{"formula": "amorphous InGaZnO₄", "case": "Ga atom (neighbours O at 1.83, 1.86, 1.87 and 2.16 Å; nearest metal Zn at 2.70 Å; 1.83 Å from the defect) at an O vacancy (charge +1; the missing O was bonded to 1 Ga and 2 Zn; nearest metals Zn at 1.8 Å, Ga at 1.8 Å, Zn at 2.3 Å, Zn at 2.6 Å and Zn at 3.2 Å)", "xc": "LAK on r2SCAN geometries", "remark": "a learned potential made the glass; it may ionize in a larger cell; this form is never the stable one in HSE06", "net s spin on the atom (in its PAW sphere) [electrons]": 0.038, "net p spin on the atom (in its PAW sphere) [electrons]": 0.047, "net d spin on the atom (in its PAW sphere) [electrons]": 0.011}
{"formula": "non-crystalline In–Ga–Zn oxide with [In]:[Ga]:[Zn] = 3:2:1", "case": "O atom (neighbours Ga at 1.83 Å (which has 2 O), Ga at 1.90 Å (4 O), In at 2.12 Å (5 O); 2.72 Å from the defect) at an O vacancy holding one H (charge 0; as H on metal; the missing O was bonded to 2 In and 1 Ga; nearest metals Ga at 1.9 Å, In at 2.0 Å, In at 2.3 Å, Ga at 3.3 Å and Zn at 3.4 Å)", "xc": "HSE06 on r2SCAN geometries", "remark": "a learned potential made the glass; it may ionize in a larger cell; this form is never the stable one in HSE06", "net s spin on the atom (in its PAW sphere) [electrons]": 0.005, "net p spin on the atom (in its PAW sphere) [electrons]": 0.037}
{"formula": "amorphous Ga-Zn oxide (Ga:Zn = 1:2)", "case": "Zn atom (neighbours O at 1.88, 1.95, 2.03 and 2.07 Å; H at 1.92 Å; nearest metal Zn at 2.81 Å; 1.92 Å from the defect) at interstitial H (charge 0; as H on metal; nearest metals Zn at 1.7 Å, Zn at 1.9 Å, Zn at 2.9 Å, Zn at 3.0 Å and Ga at 3.1 Å)", "xc": "HSE06 on r2SCAN geometries", "remark": "a learned potential made the glass; this form is never the stable one in HSE06", "net s spin on the atom (in its PAW sphere) [electrons]": -0.008, "net p spin on the atom (in its PAW sphere) [electrons]": 0.002, "net d spin on the atom (in its PAW sphere) [electrons]": 0.044}
{"formula": "amorphous Ga2O3", "case": "Ga atom (neighbours O at 1.91, 1.92, 1.94, 2.04 and 2.10 Å; nearest metal Ga at 2.98 Å; 4.47 Å from the defect) at an O vacancy (charge +1; the missing O was bonded to 3 Ga; nearest metals Ga at 1.7 Å, Ga at 2.0 Å, Ga at 2.8 Å, Ga at 3.1 Å and Ga at 3.4 Å)", "xc": "LAK on r2SCAN geometries", "remark": "a learned potential made the glass; it may ionize in a larger cell; this form is never the stable one in HSE06", "net s spin on the atom (in its PAW sphere) [electrons]": 0.023, "net p spin on the atom (in its PAW sphere) [electrons]": 0.014, "net d spin on the atom (in its PAW sphere) [electrons]": 0.001}
{"formula": "non-crystalline In–Ga–Zn oxide with [In]:[Ga]:[Zn] = 1:3:6", "case": "Zn atom (neighbours O at 1.87, 2.00, 2.12, 2.18 and 2.33 Å; nearest metal Zn at 2.88 Å; 2.84 Å from the defect) at interstitial H (charge 0; as H on metal; nearest metals Zn at 1.7 Å, Zn at 1.7 Å, Ga at 2.8 Å, Zn at 2.8 Å and Zn at 3.1 Å)", "xc": "r2SCAN", "remark": "a learned potential made the glass; the structure isn't a minimum in HSE06; this form is never the stable one in HSE06", "net s spin on the atom (in its PAW sphere) [electrons]": -0.001, "net p spin on the atom (in its PAW sphere) [electrons]": -0.001, "net d spin on the atom (in its PAW sphere) [electrons]": 0.003}
{"formula": "non-crystalline In–Ga–Zn oxide with [In]:[Ga]:[Zn] = 1:2:1", "case": "H atom (neighbours Zn at 1.68 Å (which has 4 O), In at 1.82 Å (5 O); nearest O at 2.45 and 2.65 Å) at an O vacancy holding one H (charge 0; as H on metal; the missing O was bonded to 1 In, 1 Ga and 1 Zn; nearest metals In at 2.0 Å, Zn at 2.1 Å, Ga at 2.5 Å, Ga at 3.2 Å and Zn at 3.5 Å)", "xc": "r2SCAN", "remark": "a learned potential made the glass; this form is never the stable one in HSE06", "net s spin on the atom (in its PAW sphere) [electrons]": 0.002}
{"formula": "non-crystalline In–Ga–Zn oxide with [In]:[Ga]:[Zn] = 1:1:2", "case": "O atom (neighbours Ga at 1.81 Å (which has 4 O), Ga at 1.86 Å (3 O), In at 2.25 Å (6 O); 2.69 Å from the defect) at an O vacancy (charge +1; the missing O was bonded to 1 In, 1 Ga and 2 Zn; nearest metals Ga at 1.7 Å, Zn at 2.2 Å, In at 2.4 Å, Zn at 2.9 Å and Ga at 3.2 Å)", "xc": "LAK on r2SCAN geometries", "remark": "a learned potential made the glass; this form is never the stable one in HSE06", "net s spin on the atom (in its PAW sphere) [electrons]": 0.005, "net p spin on the atom (in its PAW sphere) [electrons]": 0.065}
{"formula": "non-crystalline In–Ga–Zn oxide with [In]:[Ga]:[Zn] = 2:1:1", "case": "O atom (neighbours Zn at 1.86 Å (which has 3 O), In at 2.21 Å (6 O), In at 2.22 Å (5 O), In at 2.29 Å (5 O); 2.74 Å from the defect) at an O vacancy (charge +1; the missing O was bonded to 3 In and 1 Zn; nearest metals In at 2.0 Å, Zn at 2.1 Å, In at 2.3 Å, In at 2.3 Å and In at 3.7 Å)", "xc": "r2SCAN", "remark": "a learned potential made the glass; it may ionize in a larger cell; this form is never the stable one in HSE06", "net s spin on the atom (in its PAW sphere) [electrons]": 0.008, "net p spin on the atom (in its PAW sphere) [electrons]": 0.046}
{"formula": "non-crystalline In–Ga–Zn oxide with [In]:[Ga]:[Zn] = 3:1:2", "case": "In atom (neighbours O at 2.02, 2.15, 2.23 and 2.45 Å; nearest metal In at 3.21 Å; 1.73 Å from the defect) with the most spin in its sphere at an O vacancy (charge +1; the missing O was bonded to 2 In, 1 Ga and 1 Zn; nearest metals In at 1.7 Å, In at 1.9 Å, Ga at 2.2 Å, Zn at 3.0 Å and Ga at 3.4 Å)", "xc": "LAK on r2SCAN geometries", "remark": "a learned potential made the glass; it may ionize in a larger cell; this form is never the stable one in HSE06", "net s spin on the atom (in its PAW sphere) [electrons]": 0.106, "net p spin on the atom (in its PAW sphere) [electrons]": 0.073, "net d spin on the atom (in its PAW sphere) [electrons]": 0.005}
{"formula": "indium gallium oxide (amorphous, 3 In per 1 Ga)", "case": "In atom (neighbours O at 2.11, 2.13, 2.24, 2.43, 2.63 and 2.63 Å; nearest metal Ga at 2.96 Å; 1.92 Å from the defect) with the most spin in its sphere at an O vacancy (charge +1; the missing O was bonded to 3 In and 1 Ga; nearest metals Ga at 1.7 Å, In at 1.9 Å, In at 2.4 Å, In at 3.2 Å and Ga at 3.4 Å)", "xc": "HSE06 on r2SCAN geometries", "remark": "a learned potential made the glass; it may ionize in a larger cell; this form is never the stable one in HSE06", "net s spin on the atom (in its PAW sphere) [electrons]": 0.109, "net p spin on the atom (in its PAW sphere) [electrons]": 0.059, "net d spin on the atom (in its PAW sphere) [electrons]": 0.006}
{"formula": "non-crystalline In–Ga–Zn oxide with [In]:[Ga]:[Zn] = 2:1:3", "case": "In atom (neighbours O at 2.13, 2.14, 2.21 and 2.23 Å; nearest metal Zn at 3.04 Å; 2.05 Å from the defect) with the most spin in its sphere at an O vacancy (charge +1; the missing O was bonded to 2 In and 2 Zn; nearest metals Zn at 2.0 Å, In at 2.0 Å, In at 2.4 Å, Zn at 2.8 Å and In at 3.4 Å)", "xc": "r2SCAN", "remark": "a learned potential made the glass; it may ionize in a larger cell; this form is never the stable one in HSE06", "net s spin on the atom (in its PAW sphere) [electrons]": 0.129, "net p spin on the atom (in its PAW sphere) [electrons]": 0.061, "net d spin on the atom (in its PAW sphere) [electrons]": 0.005}
{"formula": "amorphous Ga-Zn oxide (Ga:Zn = 1:5)", "case": "Ga atom (neighbours O at 1.83, 1.86, 1.87 and 1.97 Å; nearest metal Zn at 2.99 Å; 4.58 Å from the defect) at an O vacancy (charge +1; the missing O was bonded to 1 Ga and 2 Zn; nearest metals Ga at 1.8 Å, Zn at 1.8 Å, Zn at 1.8 Å, Zn at 3.1 Å and Zn at 3.4 Å)", "xc": "LAK on r2SCAN geometries", "remark": "a learned potential made the glass; this form is never the stable one in HSE06", "net s spin on the atom (in its PAW sphere) [electrons]": 0.005, "net p spin on the atom (in its PAW sphere) [electrons]": 0.005, "net d spin on the atom (in its PAW sphere) [electrons]": 0.001}